Calculated properties

According to DFT-r2SCAN, EuThF$_{6}$ in P-6m2 has a density of 7.53 g/cm³, an energy above competing phases of 27 meV/atom, a cohesive energy of 5.95 eV/atom and a states at Fermi level of 1.04 per eV per atom.

According to r2SCAN+rVV10, RbCuZrS$_{3}$ in P2$_{1}$/m has a mass that the first step gives off as S of 7.1 %.

According to the learned potential PET-OMat, at its own relaxed structure and not DFT's, B2 Nd1 Pb1 Rh6 in Fm-3m, #225 has a volume, as a learned potential alone relaxes it of 15.04 Å³ per atom, a formation energy, as a learned potential alone relaxes it of -0.429 eV per atom and an energy above rivals, as a learned potential alone relaxes it of 36 meV per atom.

At the DFT-r2SCAN level, La$_{4}$ZrSb$_{5}$ in I4/m shows a formation energy of -1.33 eV per atom.

According to r2SCAN+rVV10, LuBi$_{3}$O$_{4}$Se$_{2}$ in Cm has a volume of 17.8 Å³ per atom.

According to r2SCAN+U, FeSnF$_{8}$ in C2/m has a largest atomic moment of 3.20 μB, a magnetisation of 0.00 T and a lead of parallel spins over the best other order of -14.3 meV per magnetic atom.

At the DFT-r2SCAN level, VCr in Cmmm (spin polarisation off) shows a volume of 12.2 Å³ per atom.

At the DFT-r2SCAN level, Ba$_{2}$La$_{2}$Cu$_{2}$ZnSiO$_{10}$ in Aea2 shows a calculated band gap of 0.99 eV.